DFT results

## Ba$_{2}$Fe$_{2}$OSe$_{2}$F$_{2}$ (space group I4/mmm, #139), neutral missing F atom, 36-site supercell
PBEsol+DMFT results
max. long-lived d moment (PM state): 3.826 μ_B
largest unscreened (instantaneous) d-shell local moment: 3.851 μ_B

## Ta$_{3}$NiS$_{6}$ (space group P6$_{3}$22, #182), neutral Ni-on-S antisite, 40-site supercell
PBEsol+DMFT results
max. long-lived d moment (PM state): 0.619 μ_B
largest unscreened (instantaneous) d-shell local moment: 1.101 μ_B